Computed values

the reaction CHCC* → CH* + C2* on Ru(0001)
functional: optB88-vdW//rev-vdW-DF2
remark: not checked against measurements
ΔE_rxn (species adsorbed separately): -0.20 eV

product complex of the gas-phase reaction Hf(CH3O)(MeCp)2(CH3) + Si(NH2)4 → Hf(MeCp)2(CH3)(NH2) + Si(NH2)3(OCH3), singlet; second reactant: a molecular model of an amino group; surface modeled: silicon nitride
functional: ωB97X-D3(BJ)
Hf–O separation for the bond that undergoes scission in the reaction: 4.99 angstrom
hafnium-oxygen bond order from Mayer analysis for the bond that the reaction breaks: 0.00
Si–N separation for the bond that undergoes scission in the reaction: 3.86 angstrom
silicon-nitrogen bond order from Mayer analysis for the bond that the reaction breaks: 0.00
r_Hf–N (bond formed during the reaction): 2.06 angstrom
Mayer bond order (MBO) of the Hf–N bond created during the reaction: 1.11

low-density amorphous structure of InGaZnO4 at 5.53 grams per cubic centimetre, Zn atom (bonded to 4 O; 3.27 Å from the defect) at an O vacancy holding one H (charge -1; as H on metal; the missing O was bonded to 1 In and 2 Zn; nearest metals Zn at 1.2 Å, In at 1.9 Å, Zn at 2.1 Å, Ga at 3.1 Å and Zn at 3.7 Å)
functional: HSE06 on r²SCAN geometries
remark: such values missed their lab check; a learned potential made the glass; metals trap two of the electrons, and in HSE06 such forms are almost never as stable as charge +1; includes a lasting rearrangement of the glass
⁶⁷Zn NMR quadrupolar coupling parameter C_Q: 32.4 MHz

molybdenum disilicide (I4/mmm), suspended (001)-oriented film, 1.17 nm in thickness,, 9 atomic layers thick, terminated on each side by Si 1.29 Å above the next Mo plane before relaxation, ordered top-side O adsorption at 9.7×10¹⁴ atoms/cm², [110] transport at 300 K
functional: RPBE on rescaled r²SCAN geometries
remark: not checked against measurements; partly reconstructed from the ideal cut
width-normalized ballistic conductance: 3.37 G₀/nm
area-specific ballistic conductance G_bal/A: 0.220 ×10¹⁵ S/m²
ballistic conductance per unit area normalised by its bulk value: 1.90
relative conductivity σ/σ_bulk (constant-τ approximation, same τ for both): 1.37
G_bal/G_bal,clean along the same crystal direction: 0.896

amorphous-phase In2O3, O atom (bonded to 4 In; 2.83 Å from the defect) at interstitial H (charge +1; as a hydroxyl; nearest metals In at 2.6 Å, In at 2.6 Å, In at 2.7 Å, In at 3.1 Å and In at 3.3 Å)
functional: HSE06 on r²SCAN geometries
remark: such values missed their lab check; a learned potential made the glass
¹⁷O quadrupolar coupling constant C_Q: -3.02 MHz

rutile TiO2 codoped with 2 Y_Ti and 1 W_Ti per 8 f.u., lowest-energy configuration found, zero stress, space group Imm2, ideal rutile axes a ≤ b
functional: DFT-PBEsol
remark: not checked against measurements; the cell is polar, so this may be a frozen ferroelectric's response; undoped rutile TiO2 comes out much too soft; includes local shifts around the defects
ionic polarisation using formal charges: 13.3 μC/cm2

indium-doped 4H-SiC (P6_3mc) containing 1.0×10²¹ cm⁻³ of substitutional In_C (2.08% of that sublattice), ordered array of neutral impurities on hexagonal (h) sites, 4 nearest-neighbor Si, pure host's r2SCAN lattice, local symmetry 3m, spin-orbit coupling neglected
functional: LAK on r²SCAN geometries
remark: not checked against measurements; another form is close in energy, and other methods may prefer it
energy shift of the top of the valence band on doping, with the cores of the host atoms lined up: -0.172 eV
VBM spectral weight: 78 %
In-projected weight of the valence-band edge: 1.4 %
spin splitting at the top of the valence band (E_minority − E_majority): 0.022 eV
conduction-band shift ΔEc relative to the undoped crystal, aligned at the host cores: -0.009 eV
conduction-band-edge spectral weight after doping: 92 %

amorphous HfO2 surface bearing 6.7 OH groups per nm², reaction O-H* + MoCl5 → O-MoCl4* + HCl, 1.19 nm² periodic slab model
functional: r²SCAN+rVV10
remark: one patch of a glass that a learned potential made; the saddle may be that of another motion
QTAIM charge of the reacting Mo atom at the transition state: 2.22 e
QTAIM charge of the reacting Cl atom at the transition state: -0.32 e

alpha-quartz SiO2 (P3221), B on Si's site next to interstitial Cu, in its lowest form at each charge
functional: DFT (r2SCAN)
remark: not checked against measurements
Ω_rel at q = 0: -4.0 Å^3
formation energy sensitivity to equibiaxial tensile strain in the (001) plane for the defect with charge 0, ∂E_form/∂ε: -2 meV/%
dE_f/dε for uniaxial stress ∥ [100] (ε > 0 in tension, q = 0, min. over orientations): -24 meV/%
maximum ∂E_form/∂ε over orientations, uniaxial tension along [100] with lateral relaxation, charge state 0: 15 meV/%

H-covered Si(111) surface, apart from the reacting sites, reaction SiHCl3(g) → SiCl3* + H* (dissociative adsorption) at two neighbouring top atoms (bare Si and bare Si), 1.15 nm² simulation cell
functional: rev-vdW-DF2//r²SCAN+rVV10
remark: not checked against measurements
precursor-state adsorption energy before reaction (negative = bound): -0.37 eV
energy change on going from the separated reactants to the product: -2.64 eV

O2 on Cu(111)
functional: detailed balance with unit sticking on optB88-vdW//rev-vdW-DF2
remark: the same calculation in rev-vdW-DF2 missed its lab check on binding energies
base-10 logarithm of the desorption rate constant in s⁻¹ at 200 °C: 5.6
base-10 logarithm of the desorption rate constant in s⁻¹ at 300 °C: 7.4
base-10 logarithm of the desorption rate constant in s⁻¹ at 400 °C: 8.7

reaction Ni(tmeda)Cl2* → Ni(CH3N(CH2)CH2CH2N(CH3)CH3)Cl2* + H* on Al/Ni-terminated NiAl(110) precovered with 6.1 Cl per nm², 1.64 nm² cell, tmeda: tetramethylethylenediamine
functional: rev-vdW-DF2
remark: this method missed its lab check on clean surfaces' barriers; the search may have missed a lower arrangement of the layer; the barrier may be too low, as DFT didn't follow the whole path; any barrier to entering the layer is left out
transition-state level on the energy profile, with the gas-phase reactant as zero: -0.58 eV

gas-phase reaction Cu(OMe) → CuH + HCHO
functional: PBE0-D3(BJ)
remark: not checked against measurements
ΔH‡_298K for a single step: 104.7 kJ mol⁻¹
single-step entropy of activation, ΔS‡, at 298 K and 1 bar: -9 J/(mol K)

gas-phase reaction Se(NHtBu)2 → Se(NH2)(NHtBu) + Me2C=CH2
functional: CCSD(T)//PBE0-D3(BJ)
remark: not checked against measurements
ΔH(298 K) of reaction: 74.3 kJ mol⁻¹

HI on θ = 0.25 ML O (fcc hollows, 2×2) on Ir(111), associative (non-dissociative) adsorption at 0.98 nm⁻²
functional: vdW-DF2
remark: not checked against measurements; at best metastable, as a reacted form is lower in r2SCAN+rVV10
E_slab+ads − E_slab − E_ads,free: -0.50 eV

BBB on Al/Sc-terminated Al3Sc(111)
functional: r²SCAN+rVV10//rev-vdW-DF2
remark: the same calculation in rev-vdW-DF2 missed its lab check
formation energy with BH3(g) and H2(g) as reference states: -1.04 eV

ordered Hf0.5Zr0.5O2 (Pc), aluminum–hydrogen defect pair (Al_{Hf}–H_{i}), polar orthorhombic phase, Hf and Zr in alternate (001) planes, charge 0, C1 symmetry, local vibrational mode: the 2nd highest of 2, a bend or wag of H across its bond to O
functional: DFT (r2SCAN)
mode kinetic energy fraction on the defect H: 0.94
mode kinetic energy fraction on O at 0.98 Å from the defect's H: 0.03

amorphous oxide with a metal composition of In:Ga:Zn = 4:1:1, O atom (bonded to 4 In; 3.32 Å from the defect) at an O vacancy holding two H (charge 0; as two H on metals; the missing O was bonded to 4 In; nearest metals In at 2.2 Å, In at 2.2 Å, In at 2.2 Å, In at 2.3 Å and In at 3.7 Å)
functional: HSE06 on r²SCAN geometries
remark: such values missed their lab check; a learned potential made the glass; includes a lasting rearrangement of the glass; the sign means little, as η is near 1
¹⁷O quadrupolar coupling constant C_Q: -2.03 MHz

amorphous oxide with a metal composition of In:Ga:Zn = 1:1:4, Zn atom (bonded to 4 O; 2.62 Å from the defect) at interstitial H (charge -1; as H on metal; nearest metals Zn at 1.7 Å, In at 1.8 Å, Zn at 2.6 Å, Ga at 3.2 Å and Zn at 3.2 Å)
functional: DFT (r2SCAN)
remark: such values missed their lab check; a learned potential made the glass; usually not the lowest form at this charge
⁶⁷Zn NMR quadrupolar coupling parameter C_Q: 20.7 MHz
electric field gradient asymmetry parameter: 0.70

Mo-terminated A15 Mo3Al(110) with a flat, clean surface, cut with its top layer 0.87 Å above the next (Mo) layer, termination variant 1, primitive surface cell
functional: DFT (r2SCAN)
remark: not checked against measurements
proportion of electrons scattered into another band on reflection: 0.41

gaseous [LiBr]2, name: lithium bromide dimer
functional: CCSD(T)//ωB97X-D3(BJ)
remark: not checked against measurements
vertical ionisation energy (VIE): 10.14 eV
AIE: 9.00 eV
vertical electron affinity: 0.12 eV
adiabatic electron affinity including structural rearrangement of the anion: 0.24 eV
vertical detachment energy of the isomerized anion: 1.45 eV

HfO2/SiO2 dielectric stack on the (001) surface of Si0.75Ge0.25 constrained in plane to the Si lattice constant, O atom (bonded to 4 Hf at 2.10 to 2.24 Å; 4.9 Å into the amorphous HfO2 from the SiO2/HfO2 interface nearest the channel's upper face) in a stack
functional: r²SCAN ΔSCF on HSE06 geometries
remark: atoms' shifts narrowly missed their lab check; one small model of the interface; the alloy is an ordered stand-in; a final state kept from drawing electrons into an empty level; includes this model's interface dipole
O 1s core-level shift relative to the mean binding energy inside the amorphous SiO2 on the channel's top face: -1.12 eV

isolated neutral Ge–Zr atom pair, different orbitals for different spins, lowest state found
functional: scalar-relativistic r²SCAN
number of spin-up minus spin-down electrons with the atoms 1.3 Å apart: 2
number of spin-up minus spin-down electrons with the atoms 1.4 Å apart: 2
number of spin-up minus spin-down electrons with the atoms 1.5 Å apart: 2
number of spin-up minus spin-down electrons with the atoms 1.6 Å apart: 2
number of spin-up minus spin-down electrons with the atoms 1.8 Å apart: 2
number of spin-up minus spin-down electrons with the atoms 2 Å apart: 2

amorphous oxide with a metal composition of In:Ga:Zn = 2:1:2, O atom (bonded to 3 In and 1 Zn; 2.67 Å from the defect) at an O vacancy holding one H (charge +1; as H on metal; the missing O was bonded to 3 In and 1 Ga; nearest metals Ga at 1.9 Å, In at 2.2 Å, In at 2.4 Å, In at 2.5 Å and Ga at 3.4 Å)
functional: DFT (r2SCAN)
remark: such values missed their lab check; a learned potential made the glass
¹⁷O quadrupolar coupling constant C_Q: 3.33 MHz
electric field gradient asymmetry parameter: 0.12

dissociation of adsorbed RuH(PF3)2 into adsorbed RuH(PF3) and PF3 on the Al-terminated RuAl(100) surface
functional: harmonic transition-state theory on r²SCAN+rVV10//rev-vdW-DF2
remark: the same calculation in rev-vdW-DF2 missed its lab check on barriers; an adsorbate has partly split; only an estimate, as no saddle converged
log10 of the backward rate constant in site⁻¹ s⁻¹ at 300 °C and unit coverages: -0.1

pseudomorphic In0.5Al0.5As on In0.5Ga0.5As(001), In atom (bonded to 4 As at 2.62 Å; 0.7 Å into the In0.5Al0.5As from the interface) in a stack
functional: HSE06 ΔSCF
remark: atoms' shifts narrowly missed their lab check; one small model of the interface; the alloy is an ordered stand-in; includes this model's interface dipole
EB − ⟨EB⟩ for In 3d (average taken inside the In0.5Ga0.5As): 0.05 eV

gas-phase abstraction Ru(PhEt)(chd) + CH3 → Ru(cyclo[CH2CHCHCHCHCH])(PhEt) + CH4, PhEt: ethylbenzene, chd: 1,3-cyclohexadiene
functional: transition-state theory with Eckart tunneling on ωB97M-V//ωB97X-D3(BJ)
remark: not checked against measurements
decadic logarithm of the reaction rate constant in cm³ per molecule per second at 100 °C in the high-pressure limit: -18.0
decadic logarithm of the reaction rate constant in cm³ per molecule per second at 200 °C in the high-pressure limit: -17.2
decadic logarithm of the reaction rate constant in cm³ per molecule per second at 300 °C in the high-pressure limit: -16.5
decadic logarithm of the reaction rate constant in cm³ per molecule per second at 400 °C in the high-pressure limit: -16.1

gas-phase reaction InHBr2 → InBr2 + H
functional: a collision-limit estimate on CCSD(T)//PBE0-D3(BJ)
remark: not checked against measurements
maximum possible log10 k∞ at 200 °C, k∞ in s⁻¹: -14.0
maximum possible log10 k∞ at 300 °C, k∞ in s⁻¹: -8.7
maximum possible log10 k∞ at 400 °C, k∞ in s⁻¹: -4.9

amorphous In-Ga-Zn oxide (In:Ga:Zn = 1:3:6), Zn atom (bonded to 3 O at 1.85 to 1.93 Å), defect-free, quenched sample 2
functional: HSE06 on r²SCAN geometries
remark: such values missed their lab check; a learned potential made the glass
⁶⁷Zn NMR quadrupolar coupling parameter C_Q: 56.0 MHz

initially bare Ni(100), after adsorbing 12.5 N per nm², 0.96 nm² cell
functional: r²SCAN+rVV10
remark: a lower structure may exist; a rebuilt layer, which a real surface needn't reach; its electronic state is in doubt; the slab may be too thin
Q_Bader (mean, before modification) of surface Ni that ends up bonded to 1 added N: 0.00 e
mean net atomic charge (Bader) after modification, surface Ni with 1 added N neighbours: 0.18 e
starting mean length of the surviving Ni–Ni back bonds at surface Ni to which 1 added N will be bonded: 2.450 angstrom
avg. Ni-Ni back bond length, modified surface, intact bonds, surface Ni with 1 added N: 2.529 angstrom

(Sc, Nb) co-doped monoclinic ZrO2 (P21/c) with 6.25% Sc and 6.25% Nb on the cation sites, relaxed lattice parameters and positions (zero stress), one Zr28Sc2Nb2O64 SQS, no configurational averaging
functional: DFT (LDA)
remark: not checked against measurements
calculated electronic band gap (counting any defect levels): 3.12 eV

the gas-phase dissociative electron attachment e⁻ + SiH(NHMe) → SiH + NHMe⁻
functional: ωB97M-V//ωB97X-D3(BJ)
remark: not checked against measurements
thermodynamic threshold energy at 0 K: 3.97 eV